Computed values

substrate-free GeO₂ film (tetragonal rutile, P42/mnm) with (110) orientation and 4 layers of cations, 2×1 cell of area 36 Å², 1 O added to each side in a peroxo configuration by LDA on r²SCAN+rVV10 geometries (remark: not checked against measurements) → surface energy γ (mean of both faces, relative to the crystal and free O2 at 0 K) 1.64 J m⁻², energy with respect to bulk rutile (P42/mnm) and gas-phase O₂ at 0 K 459.4 meV per cation, reaction energy per O added to the bare film as a peroxide from O₂ (negative if favourable) 0.823 eV, absolute electrostatic potential energy difference between the vacuum regions on either side of the slab 0.00 eV
slab model of the orthorhombic Pca21 Hf₀.₅Zr₀.₅O₂ (100) surface (free-standing, 4 cation layers), P_s along c, interleaved Hf and Zr atomic layers, double-sided H₂O adsorption, 2 per side per 26 Å² cell by r²SCAN+rVV10 (remark: this method missed its lab check) → surface energy γ (mean of both faces, relative to the crystal and free H2O at 0 K) -0.07 J m⁻²
free-standing α-Ga₂O₃(101̄0) slab (corundum, R3̄c) with 10 cation layers, reference cell for hkl: 5.0 × 5.0 × 13.4 Å, adsorbate loading per face: 3 H₂O per 67 Å² by r²SCAN+rVV10 (remark: this method missed its lab check) → surface energy γ (mean of both faces, relative to the crystal and free H2O at 0 K) 0.68 J m⁻², mean H₂O uptake energy per molecule, relative to the adsorbate-free film (negative if downhill) -1.887 eV
vacuum-separated HfO₂ (100) slab containing 8 cation planes and constructed from the tetragonal structure (space group P42/nmc), O exchanged for NH on both surfaces at 1 per 37 Å² each, indexed to lattice parameters 3.6, 3.6 and 5.2 Å by one-shot HSE06 on r²SCAN+rVV10 orbitals and geometries (remark: not checked against measurements; it may have no barrier to the lower form; only metastable) → surface energy γ (mean of both faces, relative to the crystal and free NH3 and H2O at 0 K) 1.93 J m⁻², formation energy relative to bulk monoclinic P21/c and gas-phase NH₃ and H₂O at 0 K 708.0 meV per cation
cubic NTi (#225), (221) face, Ti-terminated (111) terraces with unreconstructed steps, runner-up edge termination in PBEsol at μ halfway between the pure-element limits, least-coordinated atom Ti with 2 neighbours, N-poor by 0.33 atoms per period relative to bulk plus terraces by LDA on rescaled PBEsol geometries (remark: not checked against measurements) → surface energy γ (chemical potentials midway between the pure elements' limits) 4.66 J m⁻²
freestanding (111) film of cubic-phase CeO₂ (fluorite, space group Fm-3m) with a thickness of 5 cation layers, 51 Å² surface cell, 1 × (one O swapped for 2 Cl) on each of the top and bottom faces by r²SCAN on r²SCAN+rVV10 geometries (remark: not checked against measurements) → surface energy γ (mean of both faces, relative to the crystal and free HCl and H2O at 0 K) 0.32 J m⁻², energy relative to the bulk cubic (fluorite, Fm-3m) phase and free HCl and H2O at 0 K 103.0 meV per cation, formation energy of the Cl-substituted slab from the clean slab and HCl with loss of H₂O, per O replaced by 2 Cl (negative if favourable) -1.653 eV, absolute electrostatic potential energy difference between the vacuum regions on either side of the slab 0.00 eV
a free-standing (010) film of 5 cation layers cut from antipolar orthorhombic (Pbca) ZrO2, indexed on a 10.1 × 5.3 × 5.1 Å cell, bare by PBEsol on r²SCAN+rVV10 geometries (remark: not checked against measurements; it may have no barrier to the lower form; only metastable) → surface energy γ (mean of both faces) 1.58 J m⁻², total energy relative to the bulk m-phase (P21/c) 545.2 meV per cation, absolute electrostatic potential energy difference between the vacuum regions on either side of the slab 0.00 eV
Co (P63/mmc), (20-21) surface, unreconstructed, terrace ending in a close pair of planes, vicinal to (10-11), second lowest-energy edge termination in PBEsol, whose least coordinated atom is Co with 6 neighbours by GGA-PBEsol (remark: not checked against measurements) → surface energy γ 3.17 J m⁻² [experiment: Co (Fm-3m): mean surface energy 2.282 J/m² (high temperature, near melting point)]